Simulation summary

HISS gives a Si dangling bond (backed by two Si and one O) with added F near the interface of HfO2/nitrided SiO2 on Si(001) (0.4 Å into the Si from interface 1, the upper (001) face of Si against SiO2) (remark: one site in one model; shallow levels aren't counted; a lower structure may be missing) a Fermi-level-independent charge state within the band gap of Si of 0.00 e.
DFT (r2SCAN) predicts that interstitial H near the Si(110)/SiO2 interface (1.5 Å into the Si from interface 1, bonded to 2 Si at charge +1, bonded to 1 Si at charge -1) (remark: one site in one model; shallow levels aren't counted) has a Fermi-level-independent charge state within the band gap of Si of 1 e.
DFT (r2SCAN) predicts that interstitial H near the Si(001)/Si4O5N2 interface (1.9 Å into the amorphous Si4O5N2 from interface 2, bonded to 1 N at charge +1, bonded to 1 Si at charge -1) (remark: one site in one model; shallow levels aren't counted) has a Fermi-level-independent charge state within the band gap of Si of 1 e.